At the DFT-r2SCAN level, NbW5 (Cmmm) shows a smallest principal value of unscreened ħω_p of 6.74 eV and an energy of the lowest plasmon mode of 15.32 eV.
According to DFT-r2SCAN, PbB5O7F3 (Cmc21) (temperature: 300 K) has a frequency at which the normalised accumulated lattice thermal conductivity for 100 nm crystallites reaches 50% of 142 cm⁻¹.